compound & method & remark & energy barrier measured from the isolated adsorbed reactants [eV] \\
\hline
the reaction Ir(C2H4)2(Cp)* + H* → Ir(C2H4)2* + CpH* on Ir(100) & r2SCAN+rVV10//rev-vdW-DF2 & the same calculation in rev-vdW-DF2 missed its lab check; only an estimate, as no saddle converged & 0.38 \\